ordered Mg0.8Zn0.2O [I4/mmm, #139], biaxially strained by +1.2% in the (001) plane; DFT-PBEsol; volume per atom 9.6 A^3/atom
Sc2HfN [Immm, #71], biaxially strained by -1.2% in the (001) plane; PET-OMat-S (machine-learned potential); volume per atom 17.8 A^3/atom